DFT results

Compound  Space group  Case  Theory  Result  experiment
LiSi2N3  Cmc2_1, No. 36  -  r²SCAN  volume 9.7 Å³/atom  -
NbRe2Rh5 (102)  Pmmn, No. 59  -  r²SCAN  work function 4.46 eV  -
NaNbO3  Pbcm, No. 57  -  r²SCAN  electronic permittivity by r2SCAN 3.34  -
NiS  Pmma, No. 51  -  r2SCAN+rVV10  magnetic moment 0.00 μB/atom  -
ilmenite CoTiO3  -  -  r2SCAN+U  magnetic moment 0.00 μB/atom  -
Fe2O3  P4122  -  r2SCAN+U  density 4.85 g/cm³; energy above competing phases 39 meV/atom  Fe2O3 (α (hematite), R-3c): density = 5.26 g/cm³
LiAg2AsO4  P-42c, No. 112  -  r²SCAN  formation energy -1.14 eV/atom  -
LaGeP2  P1, No. 1  -  r2SCAN+rVV10  density 5.08 g/cm³; energy above competing phases 58 meV/atom; cohesive energy 4.75 eV/atom  -
LiAg2VO4 (230)  Pmn2_1, No. 31  -  r²SCAN  surface energy 0.53 J/m2  -
CuFeRu2O6  C2/m  -  r2SCAN+U  density 6.30 g/cm³; energy above competing phases 40 meV/atom; states at Fermi level 0.24 per eV per atom  -
Zn4MoN4  P2_1, No. 4  -  r²SCAN  formation energy -0.28 eV/atom  -
Cu2Co3O5  Pc, No. 7  transition: Néel  HSE06 fit to orders  Curie-Weiss temperature by the fit to orders in HSE06 -559 K  -
Cs5KAsI3  P3m1  -  r²SCAN  magnetic moment 0.00 μB/atom  -
Ti4NbMoAl2  Amm2, No. 38  -  r²SCAN  density 5.52 g/cm³; energy above competing phases 11 meV/atom; cohesive energy 5.07 eV/atom; states at Fermi level 0.86 per eV per atom  -
ScFe4B  P6/mmm, No. 191  -  r²SCAN  density 6.26 g/cm³; energy above competing phases 87 meV/atom; cohesive energy 4.99 eV/atom; states at Fermi level 0.38 per eV per atom  -
BaWCu2  P-3m1  -  r²SCAN  volume 23.8 Å³/atom  -